Task: estimate the r²SCAN+rVV10 result for the band of the O-H stretch of weakly hydrogen-bonded OH bonded to Hf and Si (mixed with the O-H stretch of hydrogen-bonded OH bonded to Si; one mode per cell) at the reacting site after the step O-HfCl3* + glycol → O-HfCl2(OCH2CH2OH)* + HCl (earlier: HfCl4 binds at O-H and loses Cl as HCl) on hydroxylated (101) face of α-cristobalite SiO2 with 4.9 OH nm⁻² present as single silanols (cell covering 1.6 square nanometres) (remark: such values missed their lab check in r2SCAN+rVV10; the product may have lower forms; rough for a hydrogen-bonded group).
Answer: Morse-estimated fundamental ν01 3469 cm-1